r2SCAN predicts that the perovskite-type YRh3B(100) surface (YRh-terminated, with Rh2B beneath and, on the other side, Rh2B-terminated, with YRh beneath) has an average surface formation energy of 2.20 J m-2 and a mean surface stress (fxx + fyy)/2 (tension positive) of 1.7 N/m.

RPA+ on r2SCAN's orbitals gives Zr interstitial migration in SiC (4H, neutral, unpaired electrons: 2) (remark: If the spin changes on the way, to 0 unpaired electrons, the barrier in r2SCAN could be as low as 1.45 eV; If the spin changes on the way, to 0 unpaired electrons, the barrier in HSE06 could be as low as 1.50 eV; this method missed its lab check) a migration barrier in the (0 0 1) plane of 2.10 eV.

r2SCAN gives the Mn3Fe2Si3(0001) surface (P63/mcm, #193) (terminated by half a plane of Fe, with Mn3Si3 beneath) a vacuum work function of 4.03 eV.

r2SCAN predicts that the (100) surface of type-I clathrate Si (Pm-3n) (ending in 2 Si over 4 Si) has a vacuum work function of 4.62 eV. Experiment gives Si (Fd-3m) a work function of 4.82 eV (single crystal, (100) face, n-type).